Crystal	Symmetry	Case	Theory	Remark	Result
PtFr₂Cl₆	Fm-3m, no. 225	sulfur atom occupying a chlorine lattice site, 1 in every 24 substituted	DFT-PBEsol	doubtful: the cell isn't fully relaxed	total spin moment per cell 1 μB; max. atomic spin moment ms 0.462 μB
MoRh2Al	P4/mmm	(110) surface, 4.0 Å film	vdW-DF-cx	doubtful: it includes the strain energy of another functional's geometry	surface energy σ 2.8 J m-2
Nb3Se2	I4/mmm	sheet, 1 layer	HSE06+D3(BJ)	doubtful	WF 4.0 eV
ordered WSe₀.₅Te₁.₅	P2/m, no. 10	ultrathin sheet, number of layers: 4	rVV10	-	hole eff. mass (directional harmonic avg.) 1.404 mₑ